First-principles data

r²SCAN predicts that MgPdGa [Pnma] has a bulk modulus of 92 GPa.